First-principles data

interstitial N atom beneath the Ru(0001) surface, 1.7 N/nm², most stable site at depth ≤ 2.15 Å | rev-vdW-DF2 | largest displacement of a host atom: 0.71 Å | strain energy of the host lattice: 2.03 eV